Simulation summary

When CsCaUI6 (P-31c) is calculated with r²SCAN+U, the net moment is 0.33 μB per atom.

When the Ti-Co-Sn compound Ti6CoSn2 (P-62m) is calculated with r2SCAN, the net moment is 0.00 μB per atom.

When CuNiCrO4 (copper nickel chromium oxide) (Imma) is calculated with r²SCAN+U, the net moment is 0.43 μB per atom.

We ran r2SCAN on EuReH9 (P63/mmc) and found that its net moment is 0.64 μB per atom.

When Fe2CoGaC (iron cobalt gallium carbide) (C2/m) is calculated with r2SCAN, the net moment is 0.00 μB per atom.

When VF3 (I41/a) is calculated with r²SCAN+U, the net moment is 0.50 μB per atom.

When Cu8O7 (copper oxide) (I-4m2) is calculated with r2SCAN, the net moment is 0.00 μB per atom.

When NaV3(SO4)2(OH)6 (R-3m) is calculated with r²SCAN+U, the net moment is 0.23 μB per atom.

We ran r2SCAN on AlNpF6 (aluminum neptunium fluoride) (Fm-3m) and found that its net moment is 0.50 μB per atom.

We ran r²SCAN+U on K3Ag2NiF9 (potassium silver nickel fluoride) (P-3m1) and found that its net moment is 0.00 μB per atom.

We ran r²SCAN+U+rVV10 on Rb3NaTi2Cl9 (rubidium sodium titanium chloride) (Cm) and found that its net moment is 0.20 μB per atom.

When Sr2PdPuO6 (strontium palladium plutonium oxide) (R-3) is calculated with r2SCAN, the net moment is 0.40 μB per atom.